{"compound": "tetragonal Ta2CrB2", "space_group": "P4/mbm", "system": "(221) surface, no spin", "method": "r²SCAN", "surface energy [J/m²]": 3.93}
{"compound": "Li3Nd3Te2O12", "space_group": "Ia-3d", "system": "(100) surface", "method": "GGA-PBEsol", "remark": "may be polar", "surface energy [J/m²]": 1.45}
{"compound": "Sc3Rh2Hg3", "space_group": "P-62m", "system": "(20-21) surface", "method": "r²SCAN", "surface energy [J/m²]": 1.19}
{"compound": "tetragonal ZrNbAl6", "space_group": "P4/mmm", "system": "(113) surface", "method": "r²SCAN", "surface energy [J/m²]": 1.85}